Simulation summary

adsorbed Ir(CH3C(O)CHC(CH2)O)(CO)2 on the (100) surface of iridium / rev-vdW-DF2 / shortest Ir(adsorbate)–Ir(surface) bond length: 2.64 Å / d_min(C–Ir), adsorbate C to surface Ir: 2.01 Å / d_min(O–Ir), adsorbate O to surface Ir: 2.17 Å / d_max(C-C) within the adsorbate: 1.50 Å / longest C–O bond in the adsorbed species: 1.34 Å / Ir–O bond distance in the adsorbate: 2.18 Å